Computed values

TaNbAl2 (I4/mmm) | r2SCAN | enthalpy of formation: -0.31 eV/atom